Computed values

Co$_{2}$GeSi (P2$_{1}$) by DFT (PBE) -> atomic volume 11.7 A^3/atom
PtSnS$_{2}$Se$_{2}$ (C2/m) by PBE+D3(BJ) -> atomic volume 21.2 A^3/atom
CdZnSe$_{2}$ (P$\bar{4}$m2) by PBE+D3(BJ) -> atomic volume 23.0 A^3/atom
SiGe (C2/m) by DFT (PBEsol) -> atomic volume 21.3 A^3/atom